First-principles data

K2NiF4-type Rb₂MgF₄ (I4/mmm, tetragonal); MACE-MPA-0 (machine-learned potential); lowest optical phonon at the zone centre (negative if imaginary) 75.78 cm⁻¹
Ru2Ge (Fm-3m); PET-MAD-S 1.6 (machine-learned potential); lowest optical phonon at the zone centre (negative if imaginary) 147.5 cm⁻¹
GaAl3P2Sb2 (Cm); PET-OMat-S (machine-learned potential); lowest optical phonon at the zone centre (negative if imaginary) 54.56 cm⁻¹
trigonal LaY₂NC₂ (P3̄m1, trigonal), biaxially strained by +1% in the (0001) plane; DFT-r2SCAN; lowest optical phonon at the zone centre (negative if imaginary) 101.3 cm⁻¹